Formula, Symmetry, System, Method, Remark, Result
SrGeN2, I-42d, -, HSE06 hybrid DFT, -, calculated smallest direct gap 4.030 eV; hole mass (harmonic mean over directions) 1.001 m_e
Al2Ga2N3P, P3m1, biaxially strained by -0.8% in the (0001) plane, DFT-LDA, -, "density of states within about 0.2 eV of the Fermi level 0.080 states/eV per atom; energy relative to the unstrained cell 1.619 meV/atom; mean in-plane stress, positive in tension -2.525 GPa"
ScAcAgKSe4, P2/m, -, DFT (PBEsol), doubtful: the cell and its end members may not have kept one structure, energy of mixing from K2AcScSe4 and Ag2AcScSe4 in the P2/m structure 3.022 meV/atom
Al5Pd, I4/mcm, -, HSEsol, -, density of states within about 0.4 eV of the Fermi level 0.214 states/eV per atom
HfZrSi, Ima2, -, PET-OMat-S (machine-learned potential), without LO-TO splitting, highest zone-center phonon frequency 334 cm⁻¹
AgCd2Nb, P4/mmm, -, DFT (PBEsol), -, density of states within about 0.2 eV of the Fermi level 0.541 states/eV per atom; mean Fermi velocity 5.509 10⁵ m/s; shear modulus (Hill average) 35.58 GPa; Young's modulus (Hill average) 97.06 GPa; elastic constant C11 196.2 GPa; elastic constant C12 58.94 GPa
ScSeF, C2/m, biaxially strained by +1.5% in the (001) plane, HSE06+D3, -, "calculated smallest direct gap 2.767 eV; energy relative to the unstrained cell 2.801 meV/atom; mean in-plane stress, positive in tension 1.816 GPa"
Zn4NiCuPd6, I4/mmm, -, HSE06 hybrid DFT, "doubtful: a missing or small moment may come from starting with too little spin, or none", volume 13.8 Å³ per atom
CdRb2F2Cl2, I4/mmm, 3 GPa, HSE06 hybrid DFT, -, calculated band gap 5.51 eV
Ag4RuTi3, P4/mmm, -, r2SCAN meta-GGA, -, net magnetic moment 0.09 μB per atom
Ta5WCN5, P3m1, -, DFT (PBEsol), without LO-TO splitting, highest zone-center phonon frequency 702 cm⁻¹
NbSrP2O8, C2/m, -, TASK, -, density of states within about 0.4 eV of the Fermi level 0.282 states/eV per atom
ZnMg4S3Se2, R3m, biaxially strained by -1% in the (0001) plane, DFT (PBEsol), -, volume 22.9 Å³ per atom
YNbS4, P2/c, -, optB88-vdW, -, mean electron effective mass 1.20 electron masses
AgCuSc2Se4, Cm, 1.5 GPa, r2SCAN meta-GGA, -, lowest optical phonon at the zone centre (negative if imaginary) 55.29 cm⁻¹
HgZn2Se2Te, Cm, shear strain of +2.25% between the [100] and [010] directions, HSE06 hybrid DFT, -, calculated smallest direct gap 0.271 eV; energy relative to the unstrained cell 1.448 meV/atom; shear stress 0.681 GPa
IrPt, P4/nmm, -, DFT-LDA, -, volume 14.2 Å³ per atom
InBiNa2Se4, P2/m, -, r2SCAN meta-GGA, -, volume 25.6 Å³ per atom
thortveitite-type indium disilicate, -, uniaxial strain ε = -2.4% along [010], HSE06 hybrid DFT, -, calculated band gap 4.76 eV
Cd4S3Se, I4/mmm, uniaxial strain ε = -1% along [100], DFT (PBEsol), -, lowest optical phonon at the zone centre (negative if imaginary) 47.17 cm⁻¹
InGaPBi, P3m1, -, HSE12s, -, calculated band gap 0.00 eV
Cr2NiPtN, P4/mmm, -, BEEF-vdW, doubtful, highest zone-centre vibration of the computed cell 639.3 cm⁻¹
weberite-type TaLa3O7, Cmcm, uniaxial strain ε = -1% along [010], r2SCAN meta-GGA, -, lattice constant a 11.24 Å; lattice constant b 7.503 Å; lattice constant c 7.781 Å; density 7.185 g/cm³; mean distance to the nearest neighbour 2.156 Å; shortest distance from Ta to its first shell of neighbours 1.990 Å
Nb3Ti2, R-3m, -, r2SCAN meta-GGA, -, density 7.061 g/cm³; mean distance to the nearest neighbour 2.747 Å; lattice constant a 4.654 Å; lattice constant c 14.08 Å; mean distance from the Nb site to its 8 nearest neighbours 2.837 Å